Computed values

rhombohedral W3MoTaY in R3m | r²SCAN (remark: doubtful: it includes the strain energy of another functional's geometry) | mixing energy relative to YTaW4 and YTaMo4 in the F-43m structure: 3.432 meV/atom